First-principles data

- CaMn2Pb2(100) surface [#139], 9.0 Å thick: GGA-PBE (remark: not the ground state) mean nearest-neighbour (NN) spacing 2.912 angstrom, geometric slab thickness excluding atomic radii 7.755 angstrom, minimum distance between any two atoms 2.754 angstrom
- ordered SrZr0.5Ti0.5O3 [#87]: GGA-PBEsol formation energy from the elements -3.32 eV atom⁻¹
- antifluorite magnesium stannide(111) surface [#225], 7.8 Å thick: PBE+D3(BJ) (remark: doubtful: the cell isn't fully relaxed) calculated smallest direct gap 1.289 eV [observed: bulk Mg2Sn (Fm-3m): smallest direct gap = 1.2 eV]
- Bi2SeS2 [Pnma]: PET-OMat-S (machine-learned potential) V/N 27.4 Å3/atom
- ordered MoSe0.75S0.25Te, isolated sheet: PBE0@PBE (remark: doubtful) valence band maximum below the vacuum level 6.11 eV
- ordered Hf0.5Zr0.5(11-20) surface [#187], 6.3 Å thick: r²SCAN (remark: doubtful) density of states within about 0.2 eV of the Fermi energy 0.855 states/eV per atom
- Ba2IrO4 [#139]: optB88-vdW density of states within about 0.2 eV of the Fermi energy 0.470 states/eV per atom
- ordered Ga0.5Al0.5N, thin (11-20)-oriented layer, around 8 Å in thickness: LDA valence band maximum below the vacuum level 5.84 eV
- α-MoSi2 [I4/mmm], (100) surface, 4.8 Å film: GGA-PBEsol γ_surf 2.87 J/m2
- ordered W0.5Mo0.5SSe [#6], Ta substitutional on Mo (site 2 of 2), sublattice concentration 1/4: r2SCAN+D3(BJ) (remark: doubtful) cell spin magnetic moment 0.185 μ_B, maximum atom-resolved spin moment 0.026 μ_B
- B4GaP5 [#8]: HSE calculated width of the largest electronic gap close to EF 1.288 eV, calculated electronic gap between occupied and empty levels 1.288 eV
- HfTiO4 [I-4m2], (100) surface, 7.8 Å film: rSCAN valence band maximum below the vacuum level 7.24 eV
- CoNiSi4 [#129]: LDA formation energy from the elements -0.48 eV atom⁻¹
- PtSe4Ti [#164]: optB88-vdW density of states within about 0.4 eV of the Fermi energy 0.312 states/eV per atom
- Sn3Si5 [P1]: GFN1-xTB (tight binding) V/N 25.5 Å3/atom
- AlGaS2Te [#44]: GGA-PBE calculated width of the largest electronic gap close to EF 1.990 eV, calculated electronic gap between occupied and empty levels 1.990 eV
- CuPt-ordered Ga0.5Al0.5As: MACE-MPA-0 (machine-learned potential) formation energy from the elements -0.42 eV atom⁻¹
- ScCoSi [Pnma], (010) surface, 4.0 Å film: r²SCAN (remark: doubtful: it includes the strain energy of another functional's geometry) γ_surf 2.08 J/m2
- Mo4S2Se3Te3 [P3m1], neutral Te vacancy (site 1 of 3), 36-atom cell, from the pure elements: LDA (remark: doubtful: it includes the strain energy of another functional's geometry) formation energy E_f 2.27 eV
- LaYN2 [P4/mmm]: MACE-MPA-0 (machine-learned potential) V/N 16.9 Å3/atom
- GaAl2AsSb2 [P3m1]: GGA-PBE (remark: without LO-TO splitting) ω_max(Γ) 340 cm^-1
- ScAlN2 [Pna21], (010) surface, 10.3 Å film: r2SCAN+rVV10 γ_surf 2.09 J/m2
- BrKO3 [#160], Na substitutional on K, sublattice concentration 1/7: LDA substitution energy 0.77 eV
- ordered Sn0.5Ge1.5SiN4 [#6], neutral Ge vacancy defect (site 3 of 3), 28-atom cell, μi = μi(pure element): GGA-PBE formation energy E_f 8.33 eV